DFT results

The neutral point defect V_F (site 1 of 3) in monoclinic ScMnF5 (scandium manganese fluoride) in C2/c (supercell of 28 atoms) was studied in DD-RSH-CAM, where its theoretical gap between the highest occupied and lowest unoccupied levels equals 4.151 eV, its net magnetic moment of the simulation cell (spin only) equals 19 μ_B and its highest spin magnetic moment among all atomic sites equals 4.480 μ_B.
trigonal La2PbI2 (lanthanum lead iodide) in P-3m1 was studied in rVV10, where its theoretical gap between the highest occupied and lowest unoccupied levels equals 0.155 eV.
orthorhombic Ba2CdAsBi in Cmc2_1 was studied in AM05 (remark: doubtful: the k-points may have missed a band edge, or a crossing of bands), where its theoretical gap between the highest occupied and lowest unoccupied levels equals 0.054 eV.
Within HSE06, the point defect Mg_Al in alpha2-Ti3Al (site fraction 1/6) is found to have a theoretical gap between the highest occupied and lowest unoccupied levels of 0.000 eV.
Ga4Al2PSb5 in P3m1 was studied in sX-LDA, where its theoretical gap between the highest occupied and lowest unoccupied levels equals 0.086 eV.
Within HSE06, the neutral point defect Sb_i in triclinic In7P6Sb in P1 (supercell of 28 atoms) is found to have a theoretical gap between the highest occupied and lowest unoccupied levels of 0.000 eV.
Within HISS, Pb substituting for Sn in Cu2CdSnS2Se2 in Fmm2 (1 in 4) is found to have a theoretical gap between the highest occupied and lowest unoccupied levels of 1.129 eV.
Within PBEsol, the point defect Cr_Mn in pyrochlore Sc2Mn2O7 (site fraction 1/8) is found to have a theoretical gap between the highest occupied and lowest unoccupied levels of 0.000 eV.
Within WC, monoclinic In2Ga2P3Sb in Pm is found to have a theoretical gap between the highest occupied and lowest unoccupied levels of 0.000 eV.
trigonal SrRuTeO6 in P312 was studied in AM05, where its theoretical gap between the highest occupied and lowest unoccupied levels equals 0.000 eV.
Within PBEsol, the neutral point defect Ga_i in tetragonal ordered In0.4Ga0.6N in I-4m2 (supercell of 50 atoms) is found to have a theoretical gap between the highest occupied and lowest unoccupied levels of 0.000 eV.
Within PBEsol, the neutral point defect V_Sr in trigonal BaSrAg2P2 (barium strontium silver phosphide) in P-3m1 (supercell of 24 atoms) is found to have a theoretical gap between the highest occupied and lowest unoccupied levels of 0.000 eV.